PBEsol on rescaled r2SCAN geometries gives a freestanding 0.93 nm thick membrane with (0001) surface orientation, made of titanium (Ti) (space group P63/mmc) (4-layer slab) (remark: the relaxation wasn't fully converged; functionals differ widely on its moments) a Fermi-level DOS per atom of 1.76 states/(eV atom).